Simulation summary

| Formula | Space group | Case | Functional | Remark | Result |
|---|---|---|---|---|---|
| V_OH defect (one H inside an O vacancy) in amorphous InGaZnO4 | - | -1 charge state, H–Zn and H–In bond lengths 1.73 and 1.77 Å, shortest H···O distance 2.38 Å | r2SCAN | a learned potential made the glass; this method's wavenumbers just missed their lab check | highest harmonic vibrational frequency of H 1855 cm-1; net atomic charge of H from Bader analysis -0.43 e |
| diamond cubic Si | Fd-3m | As on Si's site next to interstitial F, charge 0, atom: Si with 1 F at 1.78 Å, 3 Si at 2.37 Å and 1 As at 2.63 Å, 1.8 Å from the defect | r2SCAN ΔSCF | such values missed their lab check; one k-point can split like atoms by about 0.3 eV; the frozen core may make Si's shifts 10 to 20% too large | Si 2p core-level binding energy shift from the defect-free crystal 0.66 eV; initial-state Si 2p binding-energy shift with respect to the pristine crystal 0.56 eV; final-state term of the Si 2p CLS (referenced to the defect-free bulk) 0.10 eV |
| one Li atom on free-standing monolayer 1T-PtS2 with one S vacancy in the upper face | - | where it lands from above | r2SCAN+rVV10 | this method missed its lab check | height above the mid-plane of the sheet 2.03 Å |
| α-aluminium oxide | - | Au in an interstitial position (Au(i)), spin magnetic moments of 1 and 0 μB in charge states 0 and -1, respectively | DD-r2SCAN | one charge is never the lowest (negative U); one vibration describes it poorly; such values missed their lab check | Huang–Rhys factor on the q = 0 potential energy surface, starting from the q = -1 structure 65; ħΩ (charge 0, 0/-1 configuration coordinate) 24 meV; Huang–Rhys factor on the q = -1 potential energy surface, starting from the q = 0 structure 37; ħΩ (charge -1, 0/-1 configuration coordinate) 36 meV; emission bandwidth at 0 K for electron capture by a center of charge 0 0.53 eV; PL FWHM (0 K, hole capture, initial charge -1) 0.59 eV |
| Ni at the Σ5 (310)[001] symmetric tilt grain boundary in fcc Ag | - | substituting on the most compressed Ag site, one solute atom per 1.07 nm² | r2SCAN | this method missed its lab check | energy of the segregated solute minus that of the solute on a substitutional site in bulk Ag 0.00 eV |
| silicon carbide | P63mc | substitutional As on the Si site at the C core of the basal 30° Shockley partial dislocation, 4H polytype, Burgers vector 1/3⟨1-100⟩, line along ⟨11-20⟩, glide plane (0001), core structure: glide set, with its core atoms paired along the line, one defect per 12.3 Å of line | HSE06 on r2SCAN geometries | the same calculation in r2SCAN missed its lab check in Si | segregation energy to the dislocation for charge state +1, sign chosen so that positive means attraction 0.23 eV |
| silicon dioxide | P3121 | alpha-quartz form, [0001] tensile test, cell otherwise relaxed | r2SCAN | - | separation of the silicon–oxygen neighbours most extended by the load at 25% applied tensile strain 1.655 Å; separation of the silicon–oxygen neighbours most extended by the load at 27.5% applied tensile strain 1.665 Å; separation of the silicon–oxygen neighbours most extended by the load at 30% applied tensile strain 1.673 Å; separation of the silicon–oxygen neighbours most extended by the load at 32.5% applied tensile strain 1.686 Å; separation of the silicon–oxygen neighbours most extended by the load at 35% applied tensile strain 1.695 Å; separation of the silicon–oxygen neighbours most extended by the load at 37.5% applied tensile strain 1.710 Å |
| N–Si pair (neutral atoms, isolated) | - | lowest-energy electronic solution found, head-on encounter, energy as E_CM | scalar-relativistic ωB97M-V | not checked against measurements | distance of closest approach at 1 eV 1.219 Å; distance of closest approach at 3 eV 1.179 Å; distance of closest approach at 10 eV 1.085 Å; distance of closest approach at 30 eV 0.938 Å; distance of closest approach at 100 eV 0.699 Å; distance of closest approach at 300 eV 0.4825 Å |